First-principles data

Zr2VS4Se2 (#156) by r²SCAN+rVV10 → electronic DOS in a window of about ±0.2 eV centered on the Fermi energy 0.241 states/eV per atom, spin polarization near the Fermi level 13.90 %, maximum atom-resolved spin moment 1.207 μ_B
Hf2NiSi2 (#12), -1.2% biaxial strain in the (001) plane by AM05 → electronic DOS in a window of about ±0.2 eV centered on the Fermi energy 0.527 states/eV per atom
BaAgGa3 (I4mm), +3.38% shear strain between [001] and [100] by r²SCAN → electronic DOS in a window of about ±0.2 eV centered on the Fermi energy 0.401 states/eV per atom, strain energy 3.101 meV per atom, shear stress σ_s 1.208 GPa
WIn2OF5 (#107), at 12 GPa by LDA → electronic DOS in a window of about ±0.2 eV centered on the Fermi energy 0.567 states/eV per atom
Mn2Rh3Sb (#164), +3% biaxial strain in the (0001) plane, other dimensions held by AM05 → electronic DOS in a window of about ±0.2 eV centered on the Fermi energy 0.597 states/eV per atom, spin polarization near the Fermi level -0.26 %, maximum atom-resolved spin moment 3.786 μ_B
LaNiSn2 (#63), +1.6% biaxial strain in the (001) plane by optB88-vdW → electronic DOS in a window of about ±0.2 eV centered on the Fermi energy 0.496 states/eV per atom
LaNi4Ag (F-43m), on the lattice of LaPt4Ag by HSE → electronic DOS in a window of about ±0.2 eV centered on the Fermi energy 0.397 states/eV per atom, spin polarization near the Fermi level -52.89 %, maximum atom-resolved spin moment 0.769 μ_B
MoC (#187), on the lattice of VC by GGA-PBEsol → electronic DOS in a window of about ±0.2 eV centered on the Fermi energy 0.190 states/eV per atom, mean Fermi speed 6.768 10⁵ m/s, G_Hill 340.2 GPa, E_Hill 857.0 GPa, C11 923.3 GPa, C12 391.3 GPa
CrTiF5 (#71) by GGA-PBEsol → electronic DOS in a window of about ±0.2 eV centered on the Fermi energy 0.551 states/eV per atom, spin polarization near the Fermi level 100 %, maximum atom-resolved spin moment 3.339 μ_B
Nb4Ta3Mo2 (#164), at 8 GPa by r²SCAN+SOC (remark: doubtful) → electronic DOS in a window of about ±0.2 eV centered on the Fermi energy 0.944 states/eV per atom
PtCo3Ni (R3m), +1.5% uniaxial strain along [010] by GGA-PBEsol → electronic DOS in a window of about ±0.2 eV centered on the Fermi energy 1.143 states/eV per atom, spin polarization near the Fermi level -71.75 %, maximum atom-resolved spin moment 1.807 μ_B, strain energy 2.604 meV per atom, uniaxial stress σ (positive in tension) 4.671 GPa
CoNiRu (P3m1) by r²SCAN → electronic DOS in a window of about ±0.2 eV centered on the Fermi energy 1.093 states/eV per atom, mean Fermi speed 3.432 10⁵ m/s, spin polarization near the Fermi level -13.09 %, maximum atom-resolved spin moment 1.893 μ_B
Sr2Pd4As3Bi (#115) by GGA-PBEsol → electronic DOS in a window of about ±0.2 eV centered on the Fermi energy 0.521 states/eV per atom
Mo3Re5 (#123) by GGA-PBEsol → electronic DOS in a window of about ±0.2 eV centered on the Fermi energy 0.868 states/eV per atom
Zr2NiGeSi (#12), +1.2% biaxial strain in the (001) plane by r²SCAN+rVV10 → electronic DOS in a window of about ±0.2 eV centered on the Fermi energy 0.526 states/eV per atom
TaMoPt4 (#47) by revTPSS → electronic DOS in a window of about ±0.2 eV centered on the Fermi energy 0.581 states/eV per atom
Cu6In2BiSb (P-6m2) by BLYP (remark: doubtful: the k-mesh, or the interpolation on it, may be too coarse) → electronic DOS in a window of about ±0.2 eV centered on the Fermi energy 0.420 states/eV per atom
Fe4CoGa5 (#123), +2% biaxial strain in the (001) plane, other dimensions held by BEEF-vdW → electronic DOS in a window of about ±0.2 eV centered on the Fermi energy 1.016 states/eV per atom, spin polarization near the Fermi level -69.27 %, maximum atom-resolved spin moment 0.861 μ_B
Hf4MnRh3 (P4/mmm), +0.8% uniaxial strain along [110] by r²SCAN-L → electronic DOS in a window of about ±0.2 eV centered on the Fermi energy 0.601 states/eV per atom
MgDy2S3 (#164) by PBEsol+U → electronic DOS in a window of about ±0.2 eV centered on the Fermi energy 0.448 states/eV per atom, spin polarization near the Fermi level -39.20 %, maximum atom-resolved spin moment 4.918 μ_B
ordered In0.75Ga0.25Te (#47), -1.6% uniaxial strain along [010] by GGA-PBEsol → electronic DOS in a window of about ±0.2 eV centered on the Fermi energy 0.433 states/eV per atom, strain energy 1.369 meV per atom, uniaxial stress σ (positive in tension) -1.177 GPa
Ir3AgCu4 (#8), +1% biaxial strain in the (001) plane by HSE → electronic DOS in a window of about ±0.2 eV centered on the Fermi energy 0.741 states/eV per atom
ScAuAg (#123) by optB88-vdW → electronic DOS in a window of about ±0.2 eV centered on the Fermi energy 0.402 states/eV per atom
VCo3 (Pm-3m), +2.4% biaxial strain in the (001) plane, other dimensions held by MS2 → electronic DOS in a window of about ±0.2 eV centered on the Fermi energy 0.558 states/eV per atom, mean Fermi speed 3.022 10⁵ m/s
Cu2TlSe2 (#139) by r²SCAN → electronic DOS in a window of about ±0.2 eV centered on the Fermi energy 0.464 states/eV per atom
Mg2HfAsO6 (#146) by AM05 (remark: doubtful: the average over energy may be far from the value at the Fermi level itself, and can even change the other way) → electronic DOS in a window of about ±0.2 eV centered on the Fermi energy 0.359 states/eV per atom
MnRhZn6 (Fm-3m) by MS-B86bl → electronic DOS in a window of about ±0.2 eV centered on the Fermi energy 0.475 states/eV per atom, spin polarization near the Fermi level -22.81 %, maximum atom-resolved spin moment 3.050 μ_B
CaPdPO6 (#149), on the lattice of BaPdPO6 by r²SCAN+rVV10 (remark: doubtful: the average over energy may be far from the value at the Fermi level itself, and can even change the other way) → electronic DOS in a window of about ±0.2 eV centered on the Fermi energy 0.608 states/eV per atom
HfMoFe (#74) by optPBE-vdW → electronic DOS in a window of about ±0.2 eV centered on the Fermi energy 0.929 states/eV per atom
CdZr3S (#63) by HSE → electronic DOS in a window of about ±0.2 eV centered on the Fermi energy 0.634 states/eV per atom
Co2TiSi2 (I4/mmm), on the lattice of Co2HfSi2 by MVS → electronic DOS in a window of about ±0.2 eV centered on the Fermi energy 0.645 states/eV per atom
Zn7Al3 (#12) by r²SCAN+SOC → electronic DOS in a window of about ±0.2 eV centered on the Fermi energy 0.286 states/eV per atom